First-principles data

r²SCAN+rVV10 with independent particles and G0W0's gap, at 1064 nm run on zinc-blende InP (space group F-43m) finished: birefringence at 1064 nm, if that lies below the direct gap = 0.000, refractive index at 1064 nm, if that lies below the direct gap = 3.15
r²SCAN with independent particles and G0W0's gap, at 1064 nm run on SnS (space group Pnma) finished: birefringence at 1064 nm, if that lies below the direct gap = 0.484, refractive index at 1064 nm, if that lies below the direct gap = 4.11
r²SCAN+rVV10 with independent particles and G0W0's gap, at 1064 nm run on ReKP2 (space group P6_3/mmc, hexagonal) finished: birefringence at 1064 nm, if that lies below the direct gap = 1.240, refractive index at 1064 nm, if that lies below the direct gap = 3.83